Simulation summary

We ran r2SCAN meta-GGA on TaIr2Zn in I4/mmm and found that its DOS at E_F is 0.26 per eV per atom.